Calculated properties

crystal	space group	method	remark	highest zone-center phonon [cm⁻¹]
MgHgS2	Cm	DFT (PBEsol)	without LO-TO splitting	340
KLiBr2	Cmcm	DFT (PBEsol)	without LO-TO splitting	368
Ag3Zn2F8	C2/m	PET-MAD-S 1.6 (machine-learned potential)	without LO-TO splitting	442
LaRhNP	P4/nmm	PET-MAD-S 1.6 (machine-learned potential)	without LO-TO splitting	794
Co2CuSn4	R-3m	MACE-MPA-0 (machine-learned potential)	without LO-TO splitting	200
TiCoAl2	R3m	EAM (force field)	doubtful: it relaxed to a cell whose proportions differ from the given one's by over 8%; without LO-TO splitting	306
AuSnSb	P2_13	PET-OMat-S (machine-learned potential)	without LO-TO splitting	147
IrNi5	Amm2	PET-OMat-S (machine-learned potential)	without LO-TO splitting	273
Hf3Ru2Ir	P4/mmm	DFT (PBEsol)	without LO-TO splitting	202
ScAlGe	C2/m	PET-OMAD-S (machine-learned potential)	without LO-TO splitting	320
Zr2NbAg	P4/mmm	DFT (PBEsol)	without LO-TO splitting	203
LaPtSbO6	P312	DFT (PBEsol)	without LO-TO splitting	661
CoPd2	C2/m	MEAM (force field)	without LO-TO splitting	307
Y3Zn2Al3	Cmcm	DFT (PBEsol)	without LO-TO splitting	307
Hf4CN	I41md	PET-MAD-S 1.6 (machine-learned potential)	without LO-TO splitting	605
BaIn4Sb2	C2/m	DFT (PBEsol)	without LO-TO splitting	152
HfVO4	C2/m	DFT (PBEsol)	without LO-TO splitting	871
Ge4SSe3	P2_1/m	r2SCAN+rVV10	without LO-TO splitting	303
Fe3Co4Ge2	P-3m1	DFT (PBEsol)	without LO-TO splitting	277
Au4Cu2Zn3	C2/m	DFT (PBEsol)	without LO-TO splitting	192
iron(III) arsenate	Pmn2_1	DFT (PBEsol)	not the ground state; without LO-TO splitting	810
CoNiCuAl3	P4mm	MACE-MPA-0 (machine-learned potential)	without LO-TO splitting	351
WTiO4	I4_1md	DFT (PBEsol)	without LO-TO splitting	724
SnZnSe2	P6_3mc	rVV10	without LO-TO splitting	226
NbVO5	P4/nmm	DFT (PBEsol)	without LO-TO splitting	979
Mg2Y3Ag	P4/mmm	DFT (PBEsol)	without LO-TO splitting	230
ScVSb	Pnma	MACE-MPA-0 (machine-learned potential)	without LO-TO splitting	202
AgAl7	R-3m	DFT (PBEsol)	without LO-TO splitting	326
Ag5Cu4	I4/mmm	EAM (force field)	without LO-TO splitting	225
V2IrC	R3m	SevenNet-0 (machine-learned potential)	without LO-TO splitting	570
Ba6PtS5	C2/m	PET-OMAD-S (machine-learned potential)	without LO-TO splitting	206
Ti3InS6	R-3	MACE-MPA-0 (machine-learned potential)	without LO-TO splitting	343